Calculated properties

| formula | space group | system | functional | remark | result |
|---|---|---|---|---|---|
| gaseous Sc(NH2)3 | - | name: triamidoscandium | binary-encounter-Bethe (BEB) theory on G0W0 levels//ωB97X-D3(BJ) | not checked against measurements | total electron-impact ionization cross section at 70 eV 13.1 Å²; total electron-impact ionization cross section at 100 eV 12.8 Å²; total electron-impact ionization cross section at 200 eV 10.2 Å²; total electron-impact ionization cross section at 500 eV 6.06 Å²; total electron-impact ionization cross section at 1000 eV 3.68 Å² |
| palladium at the coincidence-lattice interface of molybdenum (110) with the nitrogen-terminated (111) face of TiN | - | substituting on the most open Mo site, one solute atom per 0.98 nm², matched at 14:13 surface cells, rotated by 0.8°, TiN strained by 0.2% and -2.7% | r²SCAN | not checked against measurements; an idealized interface, with no sites tried inside the TiN | segregation energy from a substitutional site in bulk Mo (negative if bound) -0.49 eV |
| amorphous In-Zn mixed oxide with a molar In-to-Zn ratio of 1:1 | - | Zn atom (bonded to 4 O; 2.47 Å from the defect) at interstitial H (charge +1; as a hydroxyl; nearest metals Zn at 2.5 Å, Zn at 2.5 Å, In at 2.6 Å, Zn at 2.9 Å and Zn at 2.9 Å) | r²SCAN | not checked against measurements; a learned potential made the glass; without the cell's charged background, about 0.2 eV higher per unit of positive charge; with the core hole its sign may differ | initial-state Zn 1s binding-energy shift (relative to its element's mean in the defect-free film) 0.03 eV; initial-state Zn 1s binding-energy shift (relative to the same atom without the defect) 0.33 eV |
| GaP | F-43m | Mg on Ga's site at the Ga core of the 30° Shockley partial, Burgers vector 1/6⟨112⟩, line along ⟨110⟩, glide plane (111), core structure: glide set, with its core atoms paired along the line, one defect per 15.4 Å of line | HSE06 on r2SCAN geometries | the same calculation in r2SCAN missed its lab check in Si; includes the potential of a charged line, which depends on the cell | binding energy to the dislocation (positive if they attract, Fermi level 0.71 eV above the valence band) 0.89 eV; binding energy to the dislocation (positive if they attract, Fermi level 1.96 eV above the valence band) 0.23 eV |
| amorphous multicomponent oxide with In, Ga and Zn cations in a mole ratio of 2:3:1 | - | O atom (bonded to 2 Ga; to 2 Ga and 1 Zn without the defect; 2.53 Å from the defect) at an O vacancy with one H 2.0 Å away (charge -1; as H on metal; the missing O was bonded to 1 In and 2 Ga; the metals nearest to the vacant site are In at 1.5 Å, Ga at 2.0 Å, Ga at 2.6 Å, Zn at 3.3 Å and Ga at 3.4 Å) | r²SCAN | not checked against measurements; a learned potential made the glass; it may ionize in a larger cell; metals trap two of the electrons, and in HSE06 such forms are almost never as stable as charge +1; without the cell's charged background, about 0.2 eV higher per unit of positive charge; with the core hole its sign may differ | initial-state O 1s binding-energy shift (relative to its element's mean in the defect-free film) -0.57 eV; initial-state O 1s binding-energy shift (relative to the same atom without the defect) 0.00 eV |
| beta-gallium sesquioxide | C2/m, #12 | Li$_\text{Ga}$-H$_\text{i}$, charge 0, at a 4-fold site of Ga, C1 symmetry, atom: the defect's H, with 1 O as neighbours | r²SCAN | - | harmonic zero-point energy with H less that with D 89 meV |
| monoclinic hafnium(IV) oxide | P2$_{1}$/c, #14 | Nb$_\text{Hf}$-N$_\text{i}$, charge +1, spin 1/2, about C1 symmetry, nucleus: O with 1 Nb at 1.98 Å and 2 Hf at 2.10 to 2.14 Å, 2.9 Å from the atom with the most spin | HSE | this charge is never the stable one | isotropic ¹⁷O hyperfine coupling a -3.89 MHz; axial ¹⁷O hyperfine coupling b (A∥ = a + 2b) -2.56 MHz; net spin on the atom (in its Voronoi cell) 0.010 electrons; net s spin on the atom (in its PAW sphere) 0.001 electrons; net p spin on the atom (in its PAW sphere) 0.009 electrons |
| gaseous Sn(Me-amd)2 | - | name: bis(N,N'-dimethylacetamidinato)tin | PBE0-D3(BJ)//ωB97X-D3(BJ) | not checked against measurements; the ion is at best metastable | anion vertical detachment energy (the anion is rearranged) 1.63 eV |
| (01$\bar{1}$2)-oriented InF$_{3}$ surface | - | ligand transfer F* + CCl4 → Cl* + CFCl3, which hands Cl to a top In atom (originally bonded to 6 F), in-plane supercell area: 1.17 nm2 | r2SCAN+rVV10 | not checked against measurements; includes a rearrangement after desorption | desorption energy of the gaseous product 0.01 eV |
| scandium trialuminide (Al$_{3}$Sc) | Pm$\bar{3}$m, #221 | randomly distributed F interstitials, mean over directions with stationary atoms, 5.8 defects for every 100 sites of the host lattice | LDA + Kubo-Greenwood on PBEsol geometries | not checked against measurements; the interstitials may not be on their most stable site | residual resistivity 66.7 μΩ cm; residual resistivity per defect concentration 12 μΩ cm per % of sites |
| amorphous GeSe2 | - | reaction Se-Se + H2S → Se-SH + H-Se of one molecule with one Se-Se bond, at one 2.34 Å bond picked for a low transition state and for a low product, with the attacked Se bonded to 1 Se and 1 Ge, and the leaving Se to 1 Se and 1 Ge at an angle of 101° to the bond | transition-state theory on r2SCAN+rVV10 | not checked against measurements; a learned potential made the glass; other bonds change too; may be several orders of magnitude too high; a higher saddle may lie on the way; counted from a lower form of the glass; no tunnelling or back reaction | log10 of the rate per bond in s⁻¹ (in equilibrium with the gas at 1 bar, 25 °C) -8.3 |
| SiH$_{2}$I$_{2}$ on Si-terminated Mo$_{3}$Si(110) with a preadsorbed PF$_{3}$ density of 3.7 × 10¹⁴ cm⁻² | - | periodic surface cell of 1.35 square nanometres | optB88-vdW//rev-vdW-DF2 | the same calculation in rev-vdW-DF2 missed its lab check on clean surfaces; the layer rearranges into a higher form than its reference, and a lower one may exist | adsorption energy (negative if bound) -0.97 eV |
| amorphous In-Ga mixed oxide with a molar In-to-Ga ratio of 2:1 | - | H atom (of a hydroxyl; nearest O at 0.994 and 1.74 Å; its O has Ga at 1.92 Å (which has 4 O), Ga at 2.17 Å (5 O), In at 2.37 Å (6 O)) at interstitial H (charge +1; as a hydroxyl; nearest metals Ga at 2.2 Å, Ga at 2.5 Å, In at 2.7 Å, In at 2.8 Å and Ga at 2.8 Å) | HSE06 on r2SCAN geometries | such values missed their lab check, which had only other elements; a learned potential made the glass | quadrupole coupling C_Q of ²H 0.210 MHz; field-gradient asymmetry η 0.10 |
| O atom in an interstitial position near the boundary between monoclinic ZrO$_{2}$(001) and amorphous SiO$_{2}$ | - | 3.6 Å into the monoclinic ZrO2 from interface 1, bonded to 1 O + 3 Zr at charge +2, bonded to 3 Zr at charge -2 | r²SCAN | one site in one model; the defect moves or rebonds away from this site; its depth differs with its charge; the same calculation in HSE06 missed its lab check | transition level above valence band of monoclinic ZrO2 (+2/0) 0.72 eV |
| unmodified α-Al$_{2}$O$_{3}$(0001) surface | - | top Al atom (originally bonded to 3 O) carrying 3 Cl and 2 THF (the surface has 3 H on its O atoms), in-plane supercell area: 1.37 nm2 | r2SCAN+rVV10 | a state may be metastable; crowded by its periodic images | Bader charge of the Al atom 2.54 e; total Bader charge of the ligands -2.52 e; outward displacement of the Al atom 2.44 Å; length of the Al atom's shortest bond to the surface 1.88 Å; number of the Al atom's remaining bonds to the surface 1 |
| W on 1L 1T-PtS$_{2}$ (one adsorbed atom) | - | - | HSE06//r2SCAN+rVV10 | the same calculation in r2SCAN+rVV10 missed its lab check on barriers; the adatom is metastable, as it's lower once it enters or rearranges the surface; it may sink or react before it hops; assumes that the spin changes freely along the path | hopping diffusion barrier in the easiest direction 0.803 eV |
| zinc-blende SiGe | F-43m | Hg on Si's site, an ordered alloy, charge 0, spin 1, about C3v symmetry, nucleus: Si with 4 Ge at 2.37 to 2.40 Å, 4.78 Å from the atom with the most spin, mean of 3 alike | DD-PBE0 on HSE06 geometries | the ground state is unsure | net spin on the atom (in its Voronoi cell) 0.017 electrons |
| A-type lanthanum sesquioxide | - | point defect Si$_\text{La}$, net spin moment: 0 μB for charge +1, 1 μB for charge 0 | HISS | one charge is never the lowest (negative U); depends on the cell's size; this method missed its lab check | transition level above valence band (+1/0) 5.38 eV; transition level below conduction band (+1/0) 0.51 eV |
| AlSb (space group F-43m) doped with 2.7×10²⁰ cm⁻³ Te occupying 1.56% of the Sb sublattice | - | ordered neutral dopants, r2SCAN+rVV10 lattice parameters of the pristine host, spin-orbit coupling neglected | LAK on r2SCAN geometries | not checked against measurements | Fermi level above the conduction band edge (undoped host with as many electrons in rigid bands) 0.112 eV; density of states at the Fermi level (undoped host with as many electrons in rigid bands) 3.7e+21 per eV per cm³ |
| atomistic model 3 of SiO$_{2}$ on the (001) surface of silicon | - | Si atom (bonded to 4 Si at 2.45 to 2.50 Å; 1.7 Å from the defect's centre; 3.4 Å into the Si from the interface) at a Si vacancy with added H (charge -1; 3.0 Å into the Si from the interface) in a stack | r2SCAN ΔSCF on HSE06 geometries | atoms' shifts narrowly missed their lab check; one small model of the interface; atoms move off their sites; the frozen core made Si's shifts 12% too large in test molecules | core-level Si 2p binding-energy shift (relative to the mean line inside the Si without the defect) -0.36 eV |
| thermal ALD TiSi2 from TiI4 + SiH4 (in that order) on Si/Ti-terminated C54-TiSi2(131), a < b < c convention | - | doses: 10 Pa for 2 s then 100 Pa for 10 s, with 5 s purges | a mean-field microkinetic model on RPBE//rev-vdW-DF2 (worse than guessing on published processes) | this model missed its lab check; some by-products' volatility is assumed; saturation is unsure, as dense layers rebuild the surface; self-limited growth | net Si growth per cycle (300 °C) 2.5 atoms/nm²; net Ti growth per cycle (300 °C) 1.2 atoms/nm² |
| amorphous multicomponent oxide with In, Ga and Zn cations in a mole ratio of 2:1:3 | - | O atom (of those within 4 Å) whose 1s level changes most at an O vacancy holding two H (charge 0) | LAK on r2SCAN geometries | such values missed their lab check; a learned potential made the glass | size of the quadrupole coupling C_Q of ¹⁷O (mean over 7 sites) 2.88 MHz; size of the quadrupole coupling C_Q of ¹⁷O (lowest of 7 sites) 1.22 MHz; size of the quadrupole coupling C_Q of ¹⁷O (highest of 7 sites) 3.94 MHz; scatter (1σ) of the size of the quadrupole coupling C_Q of ¹⁷O (over 7 sites) 0.94 MHz |
| enol Hhfac adsorbed on bare Ta(110) | - | associative (non-dissociative) adsorption at 0.81 nm⁻² | r2SCAN+rVV10 | - | shortest bond from adsorbate O to surface Ta 2.10 Å; shortest bond from adsorbate C to surface Ta 2.20 Å; largest change in C-O bond length on adsorption 0.188 Å; largest change in C-C bond length on adsorption 0.149 Å; largest change in O-H bond length on adsorption -0.035 Å |
| the reaction H2* → 2 H* on Al-terminated θ-CuAl2(001) precovered with 7.5 I per nm² | - | 1.46 nm² cell | harmonic transition-state theory on r2SCAN+rVV10//rev-vdW-DF2 | the same calculation in rev-vdW-DF2 missed its lab check on clean surfaces' barriers; the surface itself rearranges; the layer rearranges into a higher form than its reference, and a lower one may exist; may include a further rebuilding of the surface | log10 of the forward rate constant in s⁻¹ (200 °C) -1.5; log10 of the forward rate constant in s⁻¹ (300 °C) 0.3; log10 of the forward rate constant in s⁻¹ (400 °C) 1.6; log10 of the backward rate constant in s⁻¹ (300 °C, per site at unit coverages) 4.6; log10 of the reaction probability per collision from the gas (300 °C, if the layer doesn't block it) -10.8 |